Calculated properties

antipolar o-Hf₀.₅Zr₀.₅O₂ (Pbca) with 6.25% Lu cation substitution compensated by 1.56% vacancies on the O sublattice, on a (001) polar-phase template at -2% epitaxial strain, in its own energetically favored orientation, one Hf₁₅Zr₁₅Lu₂O₆₃ quasirandom configuration by DFT (LDA) (remark: not checked against measurements) → shortest edge of the pseudocubic cell 4.907 Å, middle edge of the pseudocubic cell 5.097 Å, longest edge of the pseudocubic cell 5.210 Å
Mo(110), with half a layer of O in threefold hollows (2×1), band of the rock of CH3 bonded to Si (mixed with the antisymmetric Si-C stretch of CH3 bonded to Si; the 3rd highest in wavenumber of 3 such; 3 modes per cell) at the reacting site after the step SiMe3(NMe2) → SiMe3* + NMe2*, 1.1 nm² cell by r2SCAN+rVV10 (remark: the product may have lower forms) → share of the named motion in the band 67 %
one Sr atom on free-standing monolayer 1T-PtSe2 with one Pt vacancy by r2SCAN+rVV10 (remark: not checked against measurements; the atom pulls one of the sheet's from its place; a trap on the path costs more to leave; from below, a trap on the path costs more to leave; leaving the opening costs more) → barrier to pass through the sheet from where it lands (from above) 0.99 eV, barrier to pass through the sheet from where it lands (from below) 0.84 eV
monoclinic HfO₂ (P2₁/c, No. 14), C–La defect pair (CO–LaHf), O site with 4 Hf ligands, mean bond length 2.20 Å, net spin moment 0 μB when the charge is -1 and 1 μB when it is -2, metastable geometry at charge -2 by DFT-HSE06 (remark: a lower electronic state was found; other motions may carry the capture; the host also self-traps holes; from an extrapolated curve; such barriers missed their lab check, and real ones can be far lower) → Marcus capture barrier (hole capture at charge -2) 0.27 eV
initially bare Ge(100), with buckled dimers (p(2×2)), then modified (added HF: 6.3 per nm²), recoil ejection of HF from the surface, kick along the outward normal to the group HF as a whole, which has no covalent bonds to the surface and whose F is outermost, 1.28 nm² cell at 0 K by PBEsol on r2SCAN geometries (remark: the same calculation in r2SCAN missed its lab check on differences between elements' cohesive energies) → frozen-atom removal energy (to take neutral HF far away with every atom frozen) 1.21 eV
initially clean α-Al₂O₃(11̄02) slab in which 0.8 oxygen atoms per nm² have each been exchanged for 2 Cl, reaction O(surface) + Cl2(g) → 2 Cl(surface) + 1/2 O2(g), periodic surface cell, 1.22 nm² in area by rev-vdW-DF2//r2SCAN+rVV10 (remark: not checked against measurements) → mean reaction energy (from zero up to this coverage) -0.32 eV
ordered Hf₀.₅Zr₀.₅O₂ (Pc, No. 7), Y-on-Zr substitution (YZr), polar orthorhombic phase, Hf and Zr in alternate (001) planes, charge +1, spin 1, about C1 symmetry, nucleus: O with 1 Zr at 2.13 Å, 1 Hf at 2.19 Å and 1 Y at 2.38 Å, with the most spin by PBEsol on HSE06 geometries (remark: a lower, rearranged state exists) → isotropic ¹⁷O hyperfine coupling a -9.91 MHz, axial ¹⁷O hyperfine coupling b (A∥ = a + 2b) -36.9 MHz, quadrupole coupling eQVzz/h of ¹⁷O -7.49 MHz, net spin on the atom (in its Voronoi cell) 0.512 electrons
rutile TiO₂ (P4₂/mnm, No. 136), Re-on-Ti substitution (ReTi), charge 0, spin 3/2, about D2h symmetry, nucleus: Ti with 6 O at 1.93 to 1.99 Å, 3.57 Å from the atom with the most spin, mean of 4 alike by PBEsol on HSE06 geometries (remark: hardly checked against measurements for such a metal; the orbital term is left out, and may be large) → axial ⁴⁷Ti hyperfine coupling b (A∥ = a + 2b) -0.31 MHz
amorphous In-Zn-O with In:Zn = 2:1, O atom (bonded to 3 In; 2.52 Å from the defect) at an O vacancy holding one H (charge -1; as H on metal; the missing O was bonded to 4 In; nearest metals In at 1.7 Å, In at 2.4 Å, In at 2.5 Å, In at 2.5 Å and Zn at 2.8 Å) by DFT-r2SCAN (remark: such values missed their lab check; a learned potential made the glass; it may ionize in a larger cell; metals trap two of the electrons, and in HSE06 such forms are almost never as stable as charge +1; includes a lasting rearrangement of the glass) → quadrupole coupling C_Q of ¹⁷O 3.62 MHz, field-gradient asymmetry η 0.21
non-crystalline InGaZnO₄, O atom (bonded to 1 In, 2 Ga and 1 Zn; 2.75 Å from the defect) at an O vacancy with one H 2.6 Å away (charge -1; as H on metal; the missing O was bonded to 1 In, 1 Ga and 1 Zn; the metals nearest to the vacant site are In at 1.5 Å, Ga at 1.6 Å, Ga at 2.6 Å, Ga at 3.5 Å and Ga at 3.6 Å) by DFT-r2SCAN (remark: not checked against measurements; a learned potential made the glass; the structure isn't a minimum in HSE06; metals trap two of the electrons, and in HSE06 such forms are almost never as stable as charge +1; without the cell's charged background, about 0.2 eV higher per unit of positive charge; with the core hole its sign may differ) → initial-state O 1s binding-energy shift (relative to its element's mean in the defect-free film) 0.08 eV, initial-state O 1s binding-energy shift (relative to the same atom without the defect) -0.15 eV
*H₂O → *OH + *H on CH₂CHCH₂*-precovered Ru(0001), 2.9 CH₂CHCH₂* nm⁻², slab area 1.02 × 10⁻¹⁴ cm² per cell by optB88-vdW//rev-vdW-DF2 (remark: the same calculation in rev-vdW-DF2 missed its lab check on clean surfaces' barriers; it binds differently on the clean surface) → energy of the transition state less that on the clean surface, both relative to the gas -0.03 eV
amorphous HfO2 on amorphous In2O3, In atom (bonded to 5 O at 2.12 to 2.31 Å; 2.9 Å from the defect's centre; 3.5 Å into the amorphous In2O3 from the interface) at an O vacancy with 2 N in place of 2 O beside it (charge +6; 0.7 Å into the amorphous In2O3 from the interface) in a stack by HSE06 ΔSCF (remark: atoms' shifts narrowly missed their lab check; one small model of the interface; includes a wider rearrangement of the stack; an unsure alignment; atoms move off their sites; the defect has rebonded away from its first site) → core-level In 3d binding-energy shift (relative to the same atom without the defect) 1.39 eV
amorphous In-Ga oxide (In:Ga = 1:5), In atom (bonded to 6 O; 3.90 Å from the defect) at an O vacancy (charge 0; the missing O was bonded to 3 Ga; nearest metals Ga at 1.9 Å, Ga at 2.2 Å, Ga at 2.4 Å, Ga at 2.6 Å and Ga at 3.9 Å) by HSE06 on r2SCAN geometries (remark: such values missed their lab check, which had only other elements; a learned potential made the glass; the sign means little, as η is near 1) → quadrupole coupling C_Q of ¹¹⁵In 157 MHz
amorphous In-Zn-O with In:Zn = 1:5, Zn atom (bonded to 4 O; 3.95 Å from the defect) at an O vacancy holding one H (charge +1; as H on metal; the missing O was bonded to 4 Zn; nearest metals Zn at 1.9 Å, Zn at 2.0 Å, Zn at 2.1 Å, Zn at 3.1 Å and Zn at 3.1 Å) by DFT-r2SCAN (remark: such values missed their lab check; a learned potential made the glass) → quadrupole coupling C_Q of ⁶⁷Zn 23.3 MHz, field-gradient asymmetry η 0.58
C at the Σ13 (431)[-111] symmetric tilt grain boundary in bcc W, one solute atom per 1.02 nm² by DFT-PBEsol (remark: only its sign in r2SCAN was checked against measurements) → Rice-Wang change in the work of separation per solute atom (negative if embrittling) (solute left where the cleavage finds it) 0.33 eV
surface reaction NH₂_ads → NH_ads + H_ads on single-crystal Rh(100) by harmonic transition-state theory on RPBE//rev-vdW-DF2 → log10 of the forward rate constant in s⁻¹ (200 °C) 2.3, log10 of the forward rate constant in s⁻¹ (300 °C) 4.2, log10 of the forward rate constant in s⁻¹ (400 °C) 5.6, log10 of the backward rate constant in s⁻¹ (300 °C, per site at unit coverages) 2.6
clean NiSi(010) surface (indexed in Pnma with b as the shortest axis), C atom (bonded to H, 2 C and Co; one of 5 alike) of intact adsorbed CoCp2, coverage 0.89 × 10¹⁴ cm⁻² by RPBE ΔSCF on r2SCAN+rVV10 geometries (remark: its lab check passed, but had no case like this; the thin slab distorts; the surface is metastable, as it has a lower form; partly dissociated, with a bond stretched by over 18%; a bond of the surface opens) → core-level C 1s binding energy (from the Fermi level, calibrated to one measured line) 284.61 eV
MeOH adsorbed on α-cristobalite SiO2(101) with 4.9 OCH3 per nm², coverage 0.61 per nm², intact by r2SCAN+rVV10 (remark: distant slab atoms move, so it may depend on the cell's size) → net Bader charge on the adsorbate 0.00 e, vacuum level shift on adsorption 0.27 eV
Zr (P6₃/mmc, No. 194), Cr in solid solution by RPBE on r2SCAN geometries (remark: the same calculation in r2SCAN missed its lab check on differences between solutes) → equilibrium activation energy of diffusion by vacancies, from its most stable site 2.79 eV
Ta(CH₃)₃Cl₂* → Ta(CH₃)₂Cl₂* + CH₃* on TaSi₂(101̄2) with Si termination and a N(CH₃)₂ precoverage of 3.9 per nm², slab area 1.53 × 10⁻¹⁴ cm² per cell by RPBE//rev-vdW-DF2 (remark: the layer rearranges into a higher form than its reference, and a lower one may exist; getting through the layer probably has a higher barrier; the reactant is unbound in this method, so this means little) → activation barrier from the adsorbed reactant 4.69 eV
reaction TiCp2* + H* → Ti(Cp)* + CpH* on Si-terminated C49-TiSi2(021) (axes a < c < b) by harmonic transition-state theory on r2SCAN+rVV10//rev-vdW-DF2 (remark: the same calculation in rev-vdW-DF2 missed its lab check on barriers; the surface itself rearranges; the saddle is only one stage's, and another may be higher; DFT didn't follow the whole path) → log10 of the forward rate constant in s⁻¹ (200 °C, per site at unit coverages) 1.7, log10 of the forward rate constant in s⁻¹ (300 °C, per site at unit coverages) 3.6, log10 of the forward rate constant in s⁻¹ (400 °C, per site at unit coverages) 4.9
interstitial H in amorphous In-Ga-Sn-Zn oxide (In:Ga:Sn:Zn = 2:1:1:2) by HISS (remark: a learned potential made the glass; not checked against measurements; leaves out levels buried in the valence band; some of its traps are shallow in r2SCAN, and may ionise in a larger cell) → standard deviation over sites of the filled Kohn-Sham defect level (charge -1, as a hydroxyl beside two trapped electrons) 0.62 eV
diamond cubic Si (Fd-3m), Au on Si's site next to interstitial vanadium (V, which isn't a vacancy), charge 0, spin 1, about C3v symmetry, nucleus: Si with 3 Si at 2.32 to 2.33 Å and 1 Au at 2.34 Å, 4.92 Å from the atom with the most spin by r2SCAN on HSE06 geometries → net spin on the atom (in its Voronoi cell) -0.104 electrons
amorphous Ga-Zn-O with Ga:Zn = 5:1, O atom (bonded to 2 Ga and 1 Zn at 1.86 to 1.87 Å), defect-free, melt-quenched sample 7 by HSE06 on r2SCAN geometries (remark: such values missed their lab check; a learned potential made the glass) → quadrupole coupling C_Q of ¹⁷O 6.21 MHz
PSG with a 1:8 P:Si atomic ratio (modeled as Si₃₂P₄O₇₄), reaction Si-O + CH3OH → Si-OCH3 + H-O of one molecule with one Si-O bond, product structure from scission of a representative 1.62 Å bond in a 131° Si–O–Si bridge, target Si originally bound to 4 O, departing O to 2 Si by r2SCAN+rVV10 (remark: the glass is a bond-switching model) → Bader charge of the attacked Si 3.25 e, Bader charge of the leaving O -1.48 e, Bader charge of the molecule's O -1.40 e, Bader charge of the transferred H 0.67 e
clean IrO₂(110), etch step *OH + *OH → *O + H2O(g) (H2O forming from OH and a neighbouring OH; once the site has reacted with 2 HCl), periodic surface cell, 1.20 nm² in area by r2SCAN+rVV10 (remark: not checked against measurements; a better way to the gas may need less; a structure isn't fully relaxed; the initial surface may have a lower form) → overall barrier (largest rise from any state to a later one, desorption included) 3.84 eV
Cd-doped wurtzite ZnS with Cd on 8.33% of cation sites, fully relaxed, single Zn₄₄Cd₄S₄₈ SQS, single domain by r2SCAN+rVV10 (remark: not checked against measurements) → piezoelectric constant d33 2.8 pm/V, piezoelectric constant d31 -1.7 pm/V, piezoelectric constant d15 -5.2 pm/V, piezoelectric constant d33,f of a clamped film (along c) 1.65 pm/V
thermal ALD of Ni on Ni(111) using Ni(dmap)2 followed by O₂, doses: 10 Pa for 2 s then 100 Pa for 10 s, with 5 s purges, dmap: 1-dimethylamino-2-propoxide by a mean-field microkinetic model on rev-vdW-DF2 (worse than guessing on published processes) (remark: this model missed its lab check; the growth of metal is probably false, as such processes give oxides; may miss an oxide, with no Hubbard U; the model has no sink for the precursor's carbon, so any that stays limits growth; saturation is unsure, as dense layers rebuild the surface; unlimited, CVD-like growth from an endless supply of gas, with solid C favoured) → net Ni growth per cycle (300 °C) 43 atoms/nm², net Ni growth per cycle (400 °C) 70 atoms/nm²
non-crystalline In–Ga–Zn oxide with [In]:[Ga]:[Zn] = 3:2:1, O atom (bonded to 1 In, 1 Ga and 2 Zn; to 1 Ga and 2 Zn without the defect; 2.80 Å from the defect) at an O vacancy with two H 2.1 and 4.1 Å away (charge +2; as one H on metal and a hydroxyl; the missing O was bonded to 1 In and 2 Ga; the metals nearest to the vacant site are Ga at 2.4 Å, In at 2.5 Å, Ga at 2.6 Å, In at 3.2 Å and In at 3.3 Å) by LAK on r2SCAN geometries (remark: such values missed their lab check; a learned potential made the glass) → quadrupole coupling C_Q of ¹⁷O -1.40 MHz
CdTe, Al in an interstitial position (Alᵢ), chemical potentials referenced to the elemental phases by r2SCAN+rVV10 with HSE06 band edges (remark: a lower state may be missing; the guest may have taken a host atom's site; not checked against measurements) → formation energy with Fermi level in mid gap 1.71 eV, most stable charge with Fermi level in mid gap 2 e
cubic BN (F-43m) with Ge on 1.56% of the B sites (1.3×10²¹ cm⁻³), periodic array of neutral dopants, at the undoped r2SCAN lattice, no spin-orbit coupling by TASK on r2SCAN geometries (remark: the same calculation in HSE06 missed its lab check) → Fermi level above the valence band edge 5.830 eV, optical effective mass of the electrons 0.400 m_e, unscreened plasma energy 2.14 eV
homogeneous gas-phase protolytic reaction between HfH₂F₂ and H₂ producing HfH₃F and HF by ωB97X-D3(BJ) → Hf-F distance (reacting bond in the first reactant) 1.89 Å, Hf-F Mayer bond order (reacting bond in the first reactant) 1.01, Hirshfeld charge on the Hf in the first reactant 0.87 e, H-H distance (reacting bond in the second reactant) 0.76 Å, H-H Mayer bond order (reacting bond in the second reactant) 1.00